Relaxed structures from a DFT study of these cases:
- WF6 adsorbed on a full inhibitor layer of acetic acid (bound by AcOH → C2H3O2* + ½ H2; 7.4 per nm²) on bare W(110)
- the reaction WF6 → WF5* + F* at a full inhibitor layer of acetic acid (bound by AcOH → C2H3O2* + ½ H2; 7.4 per nm²) on bare W(110)
- the reaction [C2H3O2]* + WF6 → F* + [C2H3O2]WF5* at a full inhibitor layer of acetic acid (bound by AcOH → C2H3O2* + ½ H2; 7.4 per nm²) on bare W(110)
- WF6 adsorbed on a full inhibitor layer of acetic acid (bound by AcOH → C2H3O2* + ½ H2; 7.4 per nm²), less one molecule per cell, on bare W(110)
- the reaction WF6 → WF5* + F* at a full inhibitor layer of acetic acid (bound by AcOH → C2H3O2* + ½ H2; 7.4 per nm²), less one molecule per cell, on bare W(110)
- the reaction [C2H3O2]* + WF6 → F* + [C2H3O2]WF5* at a full inhibitor layer of acetic acid (bound by AcOH → C2H3O2* + ½ H2; 7.4 per nm²), less one molecule per cell, on bare W(110)

They can include metastable forms and reference structures, such as a clean host or a free molecule. Learned potentials proposed many of the starting structures, and made any amorphous part.

A slab (C20H30O20W84), relaxed in r2SCAN+rVV10 with the first 42 atoms held:
154
Lattice="12.9382 0 0 -5.9863 11.47 0 0 0 25" pbc="T T F"
W 3.862 0.273 6
W 11.586 0.819 6
W 6.373 1.365 6
W 1.159 1.912 6
W 8.883 2.458 6
W 3.669 3.004 6
W -1.545 3.55 6
W 6.179 4.096 6
W 0.965 4.643 6
W 8.69 5.189 6
W 3.476 5.735 6
W -1.738 6.281 6
W 5.986 6.827 6
W 0.772 7.374 6
W 8.497 7.92 6
W 3.283 8.466 6
W -1.931 9.012 6
W 5.793 9.558 6
W 0.579 10.104 6
W -4.635 10.651 6
W 3.09 11.197 6
W 0 0 8.235
W 7.724 0.546 8.235
W 2.51 1.092 8.235
W 10.235 1.639 8.235
W 5.021 2.185 8.235
W -0.193 2.731 8.235
W 7.531 3.277 8.235
W 2.317 3.823 8.235
W 10.042 4.37 8.235
W 4.828 4.916 8.235
W -0.386 5.462 8.235
W 7.338 6.008 8.235
W 2.124 6.554 8.235
W -3.09 7.101 8.235
W 4.635 7.647 8.235
W -0.579 8.193 8.235
W 7.145 8.739 8.235
W 1.931 9.285 8.235
W -3.283 9.832 8.235
W 4.441 10.378 8.235
W -0.772 10.924 8.235
W 3.86 0.273 10.468
W 11.59 0.817 10.47
W 6.376 1.364 10.484
W 1.156 1.919 10.472
W 8.887 2.456 10.466
W 3.672 3.005 10.459
W -1.553 3.549 10.467
W 6.179 4.087 10.467
W 0.967 4.639 10.468
W 8.683 5.189 10.462
W 3.478 5.734 10.467
W -1.736 6.283 10.464
W 5.973 6.813 10.451
W 0.772 7.368 10.479
W 8.495 7.923 10.457
W 3.278 8.465 10.464
W -1.928 9.014 10.453
W 5.798 9.562 10.463
W 0.578 10.109 10.465
W -4.621 10.67 10.454
W 3.093 11.194 10.458
W 7.154 8.749 12.535
W 7.736 0.533 12.686
W 2.528 1.079 12.677
W 10.219 1.647 12.677
W 5.013 2.199 12.687
W -0.18 2.724 12.678
W 7.51 3.291 12.672
W 2.318 3.838 12.687
W 10.035 4.359 12.671
W 4.811 4.935 12.679
W -0.415 5.467 12.667
W 7.346 6.012 12.656
W 2.117 6.55 12.672
W -3.11 7.114 12.655
W 4.676 7.653 12.663
W -0.591 8.191 12.68
W 1.957 9.267 12.666
W -3.292 9.83 12.684
W 4.449 10.368 12.684
W -0.754 10.902 12.663
W 6.943 11.468 12.681
O 7.299 3.223 14.746
O 4.886 5.226 14.749
O -0.474 5.683 14.742
O -3.297 7.011 14.735
O 1.97 9.029 14.74
O -0.552 10.965 14.727
O 7.5 0.335 14.773
O 2.517 0.822 14.756
O 10.244 1.898 14.754
O 5.234 2.381 14.77
O 0.045 2.851 14.761
O 2.106 3.704 14.752
O 9.995 4.116 14.752
O 7.531 6.304 14.758
O 2.14 6.805 14.765
O 4.794 7.457 14.767
O -0.664 7.905 14.763
O -3.292 10.067 14.762
O 4.627 10.503 14.755
O 6.727 11.258 14.778
C 8.572 6.73 15.341
C -0.655 6.781 15.344
C 2.096 7.93 15.349
C 0.5 11.309 15.344
C 6.252 2.852 15.354
C 10.112 3.006 15.35
C 1.087 3.26 15.353
C 4.883 6.337 15.353
C 5.659 10.899 15.362
C -3.359 11.182 15.356
C 6.257 2.976 16.845
C 10.119 3.013 16.846
C 1.111 3.225 16.849
C 5.013 6.307 16.844
C -0.879 6.714 16.824
C 8.508 6.974 16.819
C 2.212 7.986 16.841
C 0.499 11.101 16.825
C 5.637 10.903 16.86
C -3.324 11.182 16.852
H -1.688 6.009 17.019
H 7.625 7.574 17.044
H 0.139 10.092 17.025
H 6.578 3.98 17.116
H 6.002 5.929 17.095
H 3.042 8.646 17.099
H 12.143 0.312 17.242
H 2.971 0.686 17.226
H 9.91 2.017 17.233
H 0.652 2.303 17.207
H 2.134 3.308 17.212
H 11.109 3.325 17.19
H 9.386 3.728 17.219
H 0.527 4.066 17.233
H -3.54 7.496 17.156
H -1.132 7.695 17.222
H 6.159 10.015 17.23
H -2.65 10.402 17.204
H 4.61 10.883 17.218
H -4.327 10.961 17.228
H 1.493 11.243 17.244
H 5.779 0.32 17.293
H 6.987 2.281 17.264
H 5.27 2.775 17.257
H 4.279 5.617 17.264
H 0.017 6.337 17.32
H 2.372 6.996 17.259
H 4.891 7.299 17.27
H 1.309 8.42 17.266
H 8.411 6.027 17.356

A slab (C20F6H30O20W85), relaxed in r2SCAN+rVV10 with the first 42 atoms held:
161
Lattice="12.9382 0 0 -5.9863 11.47 0 0 0 27.5" pbc="T T F"
W 3.862 0.273 6
W 11.586 0.819 6
W 6.373 1.365 6
W 1.159 1.912 6
W 8.883 2.458 6
W 3.669 3.004 6
W -1.545 3.55 6
W 6.179 4.096 6
W 0.965 4.643 6
W 8.69 5.189 6
W 3.476 5.735 6
W -1.738 6.281 6
W 5.986 6.827 6
W 0.772 7.374 6
W 8.497 7.92 6
W 3.283 8.466 6
W -1.931 9.012 6
W 5.793 9.558 6
W 0.579 10.104 6
W -4.635 10.651 6
W 3.09 11.197 6
W 0 0 8.235
W 7.724 0.546 8.235
W 2.51 1.092 8.235
W 10.235 1.639 8.235
W 5.021 2.185 8.235
W -0.193 2.731 8.235
W 7.531 3.277 8.235
W 2.317 3.823 8.235
W 10.042 4.37 8.235
W 4.828 4.916 8.235
W -0.386 5.462 8.235
W 7.338 6.008 8.235
W 2.124 6.554 8.235
W -3.09 7.101 8.235
W 4.635 7.647 8.235
W -0.579 8.193 8.235
W 7.145 8.739 8.235
W 1.931 9.285 8.235
W -3.283 9.832 8.235
W 4.441 10.378 8.235
W -0.772 10.924 8.235
W 5.973 6.814 10.45
W -1.928 9.014 10.449
W 3.856 0.276 10.466
W 11.595 0.824 10.475
W 6.376 1.363 10.477
W 1.159 1.93 10.482
W 8.892 2.456 10.468
W 3.665 3.002 10.461
W -1.544 3.546 10.483
W 6.182 4.087 10.458
W 0.962 4.634 10.468
W 8.686 5.19 10.461
W 3.471 5.726 10.469
W -1.736 6.281 10.463
W 0.77 7.366 10.477
W 8.494 7.923 10.457
W 3.279 8.461 10.458
W 5.792 9.56 10.459
W 0.577 10.108 10.46
W -4.625 10.676 10.458
W 3.093 11.197 10.452
W 7.15 8.744 12.531
W 4.835 4.935 12.65
W 7.733 0.534 12.682
W 2.525 1.08 12.693
W 10.202 1.648 12.691
W 5.017 2.183 12.674
W -0.174 2.719 12.74
W 7.502 3.295 12.663
W 10.03 4.369 12.665
W -0.414 5.462 12.679
W 7.345 6.017 12.66
W 2.112 6.554 12.665
W -3.109 7.118 12.654
W 4.675 7.645 12.667
W -0.589 8.183 12.678
W 1.951 9.271 12.653
W -3.278 9.83 12.671
W 4.432 10.372 12.658
W -0.752 10.901 12.66
W 6.955 11.45 12.661
W 2.34 3.827 12.778
O 5.223 2.358 14.734
O 7.272 3.223 14.728
F 2.448 3.876 14.664
O 9.93 4.163 14.733
O 4.91 5.185 14.701
O -0.499 5.683 14.729
O 2.133 6.83 14.748
O -3.301 7.019 14.722
O -0.665 7.903 14.747
O 1.95 9.047 14.702
O -3.24 10.053 14.738
O 4.645 10.331 14.736
O 6.834 10.741 14.679
O -0.54 10.957 14.718
O 7.504 0.337 14.754
O 2.513 0.8 14.759
O 10.083 1.943 14.764
O -0.051 2.803 14.789
O 7.533 6.304 14.751
O 4.773 7.406 14.769
C 6.229 2.834 15.339
C 9.927 3.057 15.349
C 4.861 6.274 15.342
C 8.574 6.727 15.34
C -0.674 6.779 15.339
C 2.094 7.956 15.33
C 5.782 10.35 15.283
C 0.512 11.301 15.336
C -3.286 11.162 15.35
C 0.103 2.612 16.011
H 11.573 1.096 16.123
C -0.525 1.456 16.706
O 0.841 3.396 16.738
H 5.605 8.781 16.654
C 5.892 9.832 16.679
H 0.23 0.677 16.789
C 6.213 2.924 16.826
C 9.732 3.097 16.831
C 4.928 6.175 16.83
C -0.898 6.715 16.811
C 8.53 6.937 16.82
C 2.225 8.04 16.811
C 0.534 11.084 16.813
C -3.103 11.164 16.832
H 8.865 3.719 17.045
H -1.699 6.003 17.01
H 0.191 10.07 17.012
H 6.504 3.929 17.128
H 5.933 5.857 17.105
H 7.572 7.37 17.105
H -3.598 7.59 17.131
H 2.961 8.809 17.05
H 6.902 9.93 17.067
H -2.377 10.401 17.105
H 3.198 0.678 17.175
H 9.58 2.099 17.234
H 6.956 2.242 17.239
H 5.227 2.7 17.22
H 4.236 5.406 17.173
H 2.495 7.085 17.24
H -1.16 7.694 17.209
H 1.277 8.354 17.247
H 1.533 11.231 17.216
H 5.817 0.29 17.3
H 10.597 3.556 17.316
H 8.629 5.98 17.338
H -0.004 6.337 17.305
H 4.711 7.119 17.318
H 5.189 10.354 17.33
H -4.044 10.922 17.332
H -0.832 1.724 17.715
F 3.286 3.453 18.017
F 1.691 5.455 18.377
W 1.491 3.604 18.557
F 1.391 1.748 18.784
F -0.31 3.781 19.084
F 1.99 3.709 20.356

A slab (C20F6H30O20W85, net moment 0.9 μB), relaxed in r2SCAN+rVV10 with the first 42 atoms held:
161
Lattice="12.9382 0 0 -5.9863 11.47 0 0 0 27.5" pbc="T T F"
W 3.862 0.273 6
W 11.586 0.819 6
W 6.373 1.365 6
W 1.159 1.912 6
W 8.883 2.458 6
W 3.669 3.004 6
W -1.545 3.55 6
W 6.179 4.096 6
W 0.965 4.643 6
W 8.69 5.189 6
W 3.476 5.735 6
W -1.738 6.281 6
W 5.986 6.827 6
W 0.772 7.374 6
W 8.497 7.92 6
W 3.283 8.466 6
W -1.931 9.012 6
W 5.793 9.558 6
W 0.579 10.104 6
W -4.635 10.651 6
W 3.09 11.197 6
W 0 0 8.235
W 7.724 0.546 8.235
W 2.51 1.092 8.235
W 10.235 1.639 8.235
W 5.021 2.185 8.235
W -0.193 2.731 8.235
W 7.531 3.277 8.235
W 2.317 3.823 8.235
W 10.042 4.37 8.235
W 4.828 4.916 8.235
W -0.386 5.462 8.235
W 7.338 6.008 8.235
W 2.124 6.554 8.235
W -3.09 7.101 8.235
W 4.635 7.647 8.235
W -0.579 8.193 8.235
W 7.145 8.739 8.235
W 1.931 9.285 8.235
W -3.283 9.832 8.235
W 4.441 10.378 8.235
W -0.772 10.924 8.235
W 5.973 6.815 10.449
W -1.928 9.014 10.447
W 3.856 0.276 10.466
W 11.594 0.824 10.474
W 6.377 1.363 10.477
W 1.159 1.93 10.482
W 8.892 2.457 10.468
W 3.665 3.002 10.461
W -1.543 3.546 10.483
W 6.182 4.087 10.459
W 0.962 4.635 10.467
W 8.685 5.191 10.46
W 3.471 5.726 10.469
W -1.736 6.281 10.463
W 0.77 7.367 10.477
W 8.493 7.924 10.457
W 3.279 8.462 10.458
W 5.793 9.56 10.46
W 0.578 10.108 10.461
W -4.625 10.677 10.459
W 3.093 11.197 10.451
W 7.15 8.744 12.533
W 7.735 0.534 12.682
W 2.526 1.08 12.696
W 10.204 1.649 12.691
W 5.017 2.183 12.674
W -0.173 2.721 12.743
W 7.503 3.294 12.664
W 10.029 4.37 12.668
W 4.835 4.936 12.651
W -0.417 5.464 12.677
W 7.344 6.017 12.66
W 2.112 6.554 12.664
W -3.11 7.117 12.654
W 4.674 7.645 12.667
W -0.591 8.185 12.678
W 1.952 9.27 12.655
W -3.277 9.83 12.67
W 4.43 10.372 12.657
W -0.751 10.902 12.661
W 6.956 11.458 12.661
W 2.341 3.823 12.777
O 5.223 2.363 14.734
O 7.272 3.226 14.726
F 2.45 3.87 14.66
O 9.928 4.158 14.733
O 4.908 5.191 14.701
O -0.504 5.687 14.722
O 7.532 6.307 14.749
O 2.13 6.826 14.743
O -3.301 7.015 14.72
O -0.667 7.905 14.746
O 1.949 9.043 14.703
O -3.238 10.049 14.735
O 4.644 10.34 14.734
O 6.836 10.73 14.669
O -0.538 10.96 14.718
O 7.505 0.34 14.752
O 2.517 0.795 14.759
O 10.084 1.939 14.759
O -0.073 2.835 14.789
O 4.769 7.41 14.764
C 6.225 2.846 15.339
C 9.932 3.051 15.349
C 4.853 6.28 15.342
C 8.574 6.726 15.339
C -0.676 6.78 15.337
C 2.086 7.95 15.33
C 5.781 10.352 15.281
C 0.513 11.308 15.337
C -3.282 11.157 15.35
C 0.105 2.654 16.018
H 11.604 1.109 16.113
H 0.284 0.694 16.708
C -0.487 1.462 16.687
O 0.787 3.469 16.733
H 5.621 8.791 16.662
C 5.891 9.846 16.681
C 6.203 2.963 16.824
C 9.75 3.084 16.832
C 4.909 6.19 16.829
C -0.894 6.71 16.809
C 8.533 6.931 16.82
C 2.202 8.027 16.812
C 0.532 11.106 16.815
C -3.093 11.156 16.83
H -1.692 5.993 17.008
H 0.181 10.098 17.028
H 8.892 3.713 17.061
H 6.525 3.963 17.107
H 5.918 5.896 17.118
H 7.572 7.352 17.11
H -3.6 7.592 17.129
H 2.971 8.76 17.062
H 6.897 9.963 17.074
H -2.362 10.395 17.097
H 3.201 0.67 17.177
H 9.593 2.084 17.229
H 5.207 2.776 17.216
H 4.231 5.408 17.171
H 2.419 7.061 17.246
H -1.157 7.685 17.212
H 1.265 8.391 17.233
H 1.532 11.253 17.217
H 5.819 0.322 17.293
H 6.922 2.265 17.254
H 10.625 3.528 17.313
H 8.647 5.973 17.333
H 0.003 6.33 17.298
H 4.666 7.132 17.309
H 5.176 10.362 17.323
H -4.03 10.908 17.335
H -0.764 1.681 17.715
F 3.27 3.556 18.011
F 1.638 5.482 18.464
W 1.479 3.615 18.602
F 1.426 1.74 18.736
F -0.333 3.678 19.128
F 1.984 3.661 20.409

A slab (C20H30O20W84), relaxed in r2SCAN+rVV10 with the first 42 atoms held:
154
Lattice="12.9382 0 0 -5.9863 11.47 0 0 0 25" pbc="T T F"
W 3.862 0.273 6
W 11.586 0.819 6
W 6.373 1.365 6
W 1.159 1.912 6
W 8.883 2.458 6
W 3.669 3.004 6
W -1.545 3.55 6
W 6.179 4.096 6
W 0.965 4.643 6
W 8.69 5.189 6
W 3.476 5.735 6
W -1.738 6.281 6
W 5.986 6.827 6
W 0.772 7.374 6
W 8.497 7.92 6
W 3.283 8.466 6
W -1.931 9.012 6
W 5.793 9.558 6
W 0.579 10.104 6
W -4.635 10.651 6
W 3.09 11.197 6
W 0 0 8.235
W 7.724 0.546 8.235
W 2.51 1.092 8.235
W 10.235 1.639 8.235
W 5.021 2.185 8.235
W -0.193 2.731 8.235
W 7.531 3.277 8.235
W 2.317 3.823 8.235
W 10.042 4.37 8.235
W 4.828 4.916 8.235
W -0.386 5.462 8.235
W 7.338 6.008 8.235
W 2.124 6.554 8.235
W -3.09 7.101 8.235
W 4.635 7.647 8.235
W -0.579 8.193 8.235
W 7.145 8.739 8.235
W 1.931 9.285 8.235
W -3.283 9.832 8.235
W 4.441 10.378 8.235
W -0.772 10.924 8.235
W 3.861 0.276 10.463
W 11.589 0.814 10.472
W 6.376 1.363 10.483
W 1.152 1.921 10.472
W 8.885 2.453 10.47
W 3.668 3.006 10.457
W -1.559 3.553 10.473
W 6.165 4.07 10.452
W 0.966 4.64 10.469
W 8.682 5.19 10.452
W 3.476 5.73 10.465
W -1.734 6.282 10.466
W 5.984 6.831 10.458
W 0.771 7.369 10.481
W 8.506 7.941 10.456
W 3.283 8.466 10.467
W -1.925 9.012 10.457
W 5.796 9.567 10.465
W 0.582 10.107 10.468
W -4.63 10.656 10.469
W 3.093 11.195 10.458
W 7.331 5.98 12.517
W 7.742 0.53 12.687
W 2.53 1.092 12.665
W 10.218 1.642 12.677
W 5.014 2.199 12.687
W -0.187 2.732 12.672
W 7.507 3.289 12.674
W 2.316 3.846 12.692
W 10.017 4.378 12.694
W 4.812 4.926 12.674
W -0.421 5.474 12.675
W 2.111 6.545 12.672
W -3.15 7.121 12.663
W 4.678 7.652 12.655
W -0.601 8.194 12.683
W 7.205 8.704 12.671
W 1.966 9.265 12.669
W -3.268 9.853 12.672
W 4.458 10.368 12.691
W -0.746 10.907 12.666
W 6.947 11.461 12.684
O 2.523 0.866 14.742
O 4.758 7.469 14.744
O 1.973 9.013 14.749
O -0.529 10.969 14.735
O 7.525 0.335 14.771
O 10.241 1.892 14.753
O 5.23 2.382 14.767
O 0.038 2.861 14.759
O 7.294 3.227 14.757
O 2.1 3.715 14.751
O 9.995 4.11 14.761
O 5.008 5.253 14.759
O -0.496 5.694 14.752
O 2.125 6.788 14.76
O -3.526 7.204 14.753
O -0.714 7.913 14.767
O 7.471 8.355 14.777
O -3.23 10.12 14.754
O 4.663 10.493 14.756
O 6.74 11.309 14.771
C 4.948 6.374 15.345
C 8.455 7.79 15.343
C -3.321 11.235 15.346
C 0.527 11.308 15.346
C 6.245 2.852 15.359
C 10.101 2.997 15.354
C 1.077 3.278 15.351
C -0.703 6.789 15.35
C 2.091 7.908 15.351
C 5.687 10.917 15.36
C 10.077 2.985 16.849
C 1.089 3.267 16.848
C 5.179 6.402 16.825
C -0.987 6.726 16.819
C 8.501 7.787 16.842
C 2.205 7.939 16.844
C 0.546 11.091 16.827
C -3.269 11.25 16.841
C 6.231 2.976 16.851
C 5.665 10.936 16.856
H -1.872 6.103 16.962
H 6.222 6.142 17.018
H 0.19 10.081 17.026
H 6.484 3.999 17.124
H 2.994 8.639 17.122
H 12.137 0.369 17.226
H 2.965 0.778 17.198
H 9.663 2.042 17.206
H 0.694 2.32 17.216
H 11.104 3.071 17.216
H 2.1 3.427 17.217
H 9.497 3.826 17.226
H 0.442 4.069 17.211
H 8.623 6.765 17.206
H 2.42 6.947 17.235
H 4.987 7.393 17.226
H -1.166 7.72 17.224
H -3.56 8.353 17.161
H 6.222 10.072 17.23
H -2.536 10.526 17.194
H 4.64 10.881 17.216
H -4.25 10.967 17.234
H 1.548 11.227 17.228
H 5.839 0.31 17.312
H 6.999 2.329 17.279
H 5.254 2.716 17.252
H 4.557 5.655 17.319
H -0.155 6.254 17.345
H 7.604 8.232 17.266
H 1.277 8.304 17.281

A slab (C20F6H30O20W85), relaxed in r2SCAN+rVV10 with the first 42 atoms held:
161
Lattice="12.9382 0 0 -5.9863 11.47 0 0 0 27.5" pbc="T T F"
W 3.862 0.273 6
W 11.586 0.819 6
W 6.373 1.365 6
W 1.159 1.912 6
W 8.883 2.458 6
W 3.669 3.004 6
W -1.545 3.55 6
W 6.179 4.096 6
W 0.965 4.643 6
W 8.69 5.189 6
W 3.476 5.735 6
W -1.738 6.281 6
W 5.986 6.827 6
W 0.772 7.374 6
W 8.497 7.92 6
W 3.283 8.466 6
W -1.931 9.012 6
W 5.793 9.558 6
W 0.579 10.104 6
W -4.635 10.651 6
W 3.09 11.197 6
W 0 0 8.235
W 7.724 0.546 8.235
W 2.51 1.092 8.235
W 10.235 1.639 8.235
W 5.021 2.185 8.235
W -0.193 2.731 8.235
W 7.531 3.277 8.235
W 2.317 3.823 8.235
W 10.042 4.37 8.235
W 4.828 4.916 8.235
W -0.386 5.462 8.235
W 7.338 6.008 8.235
W 2.124 6.554 8.235
W -3.09 7.101 8.235
W 4.635 7.647 8.235
W -0.579 8.193 8.235
W 7.145 8.739 8.235
W 1.931 9.285 8.235
W -3.283 9.832 8.235
W 4.441 10.378 8.235
W -0.772 10.924 8.235
W 5.967 6.813 10.446
W -4.614 10.67 10.44
W 3.865 0.271 10.464
W 11.588 0.82 10.461
W 6.38 1.359 10.487
W 1.16 1.922 10.46
W 8.888 2.453 10.468
W 3.676 3.004 10.451
W -1.553 3.547 10.461
W 6.182 4.089 10.46
W 0.971 4.644 10.465
W 8.683 5.189 10.457
W 3.475 5.742 10.47
W -1.739 6.284 10.46
W 0.771 7.379 10.481
W 8.493 7.92 10.455
W 3.266 8.465 10.485
W -1.926 9.013 10.451
W 5.791 9.561 10.463
W 0.588 10.101 10.488
W 3.089 11.185 10.478
W 7.145 8.748 12.524
W 0.031 0.012 12.63
W -0.414 5.457 12.64
W 7.72 0.542 12.705
W 2.55 1.078 12.677
W 10.22 1.65 12.677
W 5.016 2.209 12.677
W -0.177 2.722 12.674
W 7.512 3.301 12.665
W 2.324 3.813 12.663
W 10.029 4.363 12.667
W 4.811 4.943 12.674
W 7.323 6.017 12.652
W 2.122 6.536 12.744
W -3.128 7.111 12.655
W 4.654 7.663 12.677
W -0.594 8.19 12.693
W -3.293 9.827 12.672
W 4.478 10.372 12.702
W -0.764 10.895 12.662
W 1.946 9.259 12.767
O 2.567 0.804 14.749
O 0.05 2.859 14.748
O 7.289 3.288 14.723
O 2.122 3.673 14.708
O 9.978 4.124 14.74
O 4.8 5.237 14.73
O -0.46 5.643 14.679
O 7.459 6.312 14.728
F 2.123 6.448 14.658
O -3.375 7.027 14.732
O 4.643 7.458 14.742
O -0.722 7.85 14.734
O -3.311 10.048 14.728
O 4.844 10.584 14.74
O -0.634 11.027 14.715
O 6.914 11.356 14.698
O 7.385 0.458 14.792
O 10.225 1.91 14.752
O 5.221 2.464 14.756
O 1.842 9.097 14.872
C 6.218 2.991 15.335
C 10.063 3.017 15.349
C 1.096 3.277 15.334
C 4.651 6.339 15.342
C -0.723 6.718 15.301
C 8.487 6.747 15.331
C 5.865 11.036 15.33
C -3.359 11.156 15.343
C 6.333 0.032 15.36
H 3.109 11.001 16.037
C 2.033 9.179 16.101
C -1.117 6.585 16.722
H 3.956 9.615 16.716
C 3.003 10.14 16.683
C 6.177 0.084 16.844
C 9.976 3.006 16.84
C 1.142 3.333 16.823
C 6.169 3.31 16.792
H -1.941 5.871 16.765
C 4.449 6.325 16.814
C 8.377 6.984 16.804
C -3.352 11.102 16.835
C 5.899 11.208 16.818
H 6.565 4.315 16.925
H 3.552 5.744 17.039
H 7.412 7.446 17.02
O 1.41 8.402 16.954
H 12.74 0.356 17.081
H 5.334 0.735 17.078
H 1.048 4.374 17.139
H -1.416 7.54 17.134
H 10.97 0.203 17.173
H 9.452 2.111 17.175
H 2.113 2.98 17.169
H 5.153 3.249 17.175
H 9.467 3.897 17.2
H 4.326 7.333 17.194
H -3.75 7.612 17.159
H -2.498 10.513 17.168
H -4.25 10.583 17.176
H -0.062 10.562 17.219
H 7.069 0.441 17.345
H 2.668 0.628 17.269
H 0.341 2.747 17.269
H 10.985 2.99 17.258
H 5.288 5.85 17.32
H 8.405 6.031 17.339
H -0.295 6.172 17.303
H 5.992 10.24 17.318
H 6.816 2.633 17.351
H 2.733 10.417 17.696
F 1.519 6.277 18.615
W 1.451 8.128 18.938
F 3.318 8.278 18.911
F -0.412 8.104 19.05
F 1.353 9.978 19.269
F 1.569 7.81 20.775

A slab (C20F6H30O20W85, net moment 1 μB), relaxed in r2SCAN+rVV10 with the first 42 atoms held:
161
Lattice="12.9382 0 0 -5.9863 11.47 0 0 0 27.5" pbc="T T F"
W 3.862 0.273 6
W 11.586 0.819 6
W 6.373 1.365 6
W 1.159 1.912 6
W 8.883 2.458 6
W 3.669 3.004 6
W -1.545 3.55 6
W 6.179 4.096 6
W 0.965 4.643 6
W 8.69 5.189 6
W 3.476 5.735 6
W -1.738 6.281 6
W 5.986 6.827 6
W 0.772 7.374 6
W 8.497 7.92 6
W 3.283 8.466 6
W -1.931 9.012 6
W 5.793 9.558 6
W 0.579 10.104 6
W -4.635 10.651 6
W 3.09 11.197 6
W 0 0 8.235
W 7.724 0.546 8.235
W 2.51 1.092 8.235
W 10.235 1.639 8.235
W 5.021 2.185 8.235
W -0.193 2.731 8.235
W 7.531 3.277 8.235
W 2.317 3.823 8.235
W 10.042 4.37 8.235
W 4.828 4.916 8.235
W -0.386 5.462 8.235
W 7.338 6.008 8.235
W 2.124 6.554 8.235
W -3.09 7.101 8.235
W 4.635 7.647 8.235
W -0.579 8.193 8.235
W 7.145 8.739 8.235
W 1.931 9.285 8.235
W -3.283 9.832 8.235
W 4.441 10.378 8.235
W -0.772 10.924 8.235
W 5.968 6.814 10.446
W -4.614 10.67 10.442
W 3.865 0.271 10.464
W 11.588 0.82 10.462
W 6.379 1.36 10.487
W 1.16 1.923 10.461
W 8.888 2.453 10.467
W 3.675 3.003 10.452
W -1.553 3.548 10.462
W 6.182 4.088 10.459
W 0.97 4.644 10.465
W 8.683 5.189 10.457
W 3.476 5.741 10.47
W -1.739 6.284 10.46
W 0.771 7.378 10.48
W 8.493 7.92 10.455
W 3.266 8.465 10.484
W -1.926 9.014 10.451
W 5.791 9.56 10.464
W 0.588 10.101 10.487
W 3.089 11.184 10.476
W 7.145 8.746 12.524
W 0.029 0.014 12.63
W -0.416 5.458 12.643
W 7.721 0.539 12.704
W 2.55 1.079 12.68
W 10.222 1.65 12.674
W 5.019 2.209 12.679
W -0.175 2.725 12.679
W 7.514 3.3 12.666
W 2.323 3.811 12.664
W 10.031 4.362 12.67
W 4.813 4.941 12.673
W 7.323 6.014 12.652
W 2.123 6.537 12.735
W -3.128 7.111 12.657
W 4.657 7.66 12.682
W -0.595 8.194 12.691
W -3.292 9.828 12.673
W 4.473 10.366 12.701
W -0.764 10.898 12.666
W 1.945 9.259 12.768
F 2.12 6.452 14.644
O 2.564 0.804 14.747
O 10.235 1.905 14.747
O 0.053 2.863 14.749
O 7.297 3.284 14.722
O 2.124 3.675 14.709
O 9.983 4.118 14.74
O 4.792 5.226 14.729
O -0.459 5.653 14.678
O 7.458 6.305 14.725
O -3.374 7.013 14.729
O 4.645 7.447 14.744
O -0.732 7.857 14.727
O -3.308 10.05 14.729
O 4.835 10.577 14.735
O -0.624 11.031 14.715
O 6.906 11.348 14.697
O 7.399 0.452 14.787
O 5.23 2.46 14.758
O 1.849 9.11 14.851
C 6.23 2.982 15.337
C 10.08 3.011 15.348
C 1.1 3.28 15.338
C 4.634 6.326 15.343
C -0.73 6.729 15.302
C 8.49 6.725 15.332
C 5.859 11.019 15.329
C -3.358 11.158 15.344
C 6.348 0.028 15.359
C 2.014 9.139 16.095
H 3.129 10.936 16.069
C -1.122 6.596 16.722
H 3.943 9.514 16.72
C 3.004 10.065 16.699
C 6.203 0.073 16.844
C 10.02 3.003 16.84
C 1.14 3.334 16.826
C 6.194 3.286 16.798
H -1.903 5.837 16.776
C 4.356 6.321 16.801
C 8.402 6.925 16.811
C -3.345 11.11 16.835
C 5.9 11.156 16.819
H 6.474 4.332 16.925
H 3.271 6.394 16.917
O 1.355 8.355 16.885
H 12.734 0.308 17.093
H 5.365 0.726 17.088
H 0.898 4.35 17.149
H 7.375 7.155 17.091
H -1.47 7.54 17.12
H -3.86 7.715 17.13
H 10.966 0.124 17.195
H 9.599 2.064 17.196
H 2.149 3.12 17.174
H 5.207 3.107 17.216
H 11.034 3.102 17.238
H 9.429 3.841 17.2
H -2.474 10.546 17.169
H -4.227 10.568 17.183
H -0.037 10.551 17.217
H 7.101 0.424 17.339
H 2.65 0.639 17.264
H 0.425 2.642 17.265
H 6.935 2.686 17.325
H 4.679 5.402 17.278
H 8.691 6.006 17.326
H -0.276 6.245 17.31
H 4.792 7.188 17.291
H 6.011 10.176 17.291
H 2.741 10.328 17.717
F 1.445 6.314 18.624
F 3.287 8.16 18.91
W 1.414 8.182 18.959
F -0.445 8.345 18.953
F 1.397 10.051 19.3
F 1.479 7.855 20.804
